Calculated properties

According to r²SCAN, BaHgGe2Se6 (space group P1) has a formation energy of -0.76 eV per atom.
At the rev-vdW-DF2 level, K4H3(OH) (space group Fmm2) shows a formation energy of -0.65 eV per atom.
At the r²SCAN level, SrThAs2 (space group R-3m) shows a formation energy of -1.62 eV per atom.
According to r²SCAN, Ca₃B₂N₄ (space group Pm3̄m, No. 221) has a formation energy of -1.33 eV per atom. As measured, Ca3B2N4 (phase not stated) has a formation enthalpy of -1062.1 kJ/mol (298 K, oxide melt solution calorimetry).
At the optB86b-vdW level, Tl5SbO4 (space group P2/m) shows a formation energy of -0.70 eV per atom.
According to r²SCAN, Y3AsS2 (space group R-3m) has a formation energy of -2.05 eV per atom.
At the r²SCAN level, Ba₂CaF₆ (space group I4/mmm, No. 139) shows a formation energy of -4.15 eV per atom.
According to r²SCAN, LiSr₃NbN₄ (space group Pnna, No. 52) has a formation energy of -1.09 eV per atom.